Computed values

## Cs2NiBrCl5 (I4mm), +2.4% biaxial strain in the (001) plane, other dimensions held
GGA-PBEsol results
energy relative to the unstrained structure: 2.156 meV/atom
average of the two in-plane principal stresses (tension taken as positive): 0.599 GPa

## NiFe7 (Pmmm), (001) in-plane biaxial strain of -0.75%
EAM (force field) results
energy relative to the unstrained structure: 1.601 meV/atom
average of the two in-plane principal stresses (tension taken as positive): -3.023 GPa

## Cu4Ag3 (I4/mmm), (001) plane strained biaxially by -3%, remaining dimensions unchanged
PET-OMat-S (machine-learned potential) results
energy relative to the unstrained structure: 20.41 meV/atom
average of the two in-plane principal stresses (tension taken as positive): -8.255 GPa

## B1 CdS, (111) in-plane biaxial strain of +3.6%
PET-MAD-S 1.6 (machine-learned potential) results
energy relative to the unstrained structure: 21.01 meV/atom
average of the two in-plane principal stresses (tension taken as positive): 4.453 GPa